With r²SCAN, we obtain for Zn4Cd2S3TeSe2 in No. 8 (remark: doubtful) a hole effective mass (harmonic mean over directions) of 0.521 m₀.
With DFT-LDA, we obtain for Al2AgCuS4 in No. 82 a hole effective mass (harmonic mean over directions) of 0.763 m₀, a modulus of rigidity (Hill average) of 27.20 GPa, a VRH Young's modulus of 73.97 GPa, a highest Gamma-point phonon wavenumber of the calculated cell of 463.7 cm^-1, a Poisson's ratio (Voigt–Reuss–Hill average) of 0.359 and a longitudinal acoustic velocity (polycrystalline average) of 5.670 km/s.
Calculations on Ga2In4TeSe5 in No. 8 with PBE+D3(BJ) (remark: doubtful: the gap is so narrow that the bands may be inverted) yield a hole effective mass (harmonic mean over directions) of 0.093 m₀.
With r²SCAN, we obtain for a 2D form of ordered InSe0.5S0.5 in No. 186 (3 layers) a hole effective mass (harmonic mean over directions) of 4.152 m₀.